First-principles data

* amorphous Si3N4, surface groups: 4.3 NH2/nm² + 4.3 NH/nm², reaction Mo(CO)6 → MoC6O6(NH2)* (in which the surface's Si-N bond parts, with what it took from the surface in brackets) at a full inhibitor layer of CF3COOH (bound by CF3COOH + NH2* → C2O2F3* + NH3; 3.4 per nm²), 1.16 nm² cell, gas at 10 Pa: transition-state theory on HSE06-D3(BJ)//r2SCAN+rVV10 (remark: not checked against measurements; its edge-sharing tetrahedra may be unusually reactive; one patch of a glass that a learned potential made; the slab has a lower form; with estimated vibrations) log10 of the net rate per site in s⁻¹ at 150 °C, ignoring competing reactions -22.8, log10 of the net rate per site in s⁻¹ at 250 °C, ignoring competing reactions -18.5, log10 of the net rate per site in s⁻¹ at 350 °C, ignoring competing reactions -15.6
* clean TiN(100) surface, reaction Ru(tmm)(CO)3 → Ru(tmm)(CO)2* + CO* (Ru(tmm)(CO)3 = tricarbonyl(trimethylenemethane)ruthenium) at a full inhibitor layer of trichloro(propyl)silane (bound by Si(nPr)Cl3 → SiC3H7Cl2* + Cl*; 1.7 per nm²), less one molecule per cell,, 1.78 nm² cell, gas at 10 Pa: transition-state theory on optB88-vdW//r2SCAN+rVV10 (remark: not checked against measurements; a by-product's leaving isn't counted; from a constrained structure, not a true saddle; its electronic state is in doubt; the product can fall back, so it assumes a further step that takes 1 s; with estimated vibrations) log10 of the net rate per site in s⁻¹ at 150 °C, ignoring competing reactions -3.5, log10 of the net rate per site in s⁻¹ at 250 °C, ignoring competing reactions -4.9, log10 of the net rate per site in s⁻¹ at 350 °C, ignoring competing reactions -6.2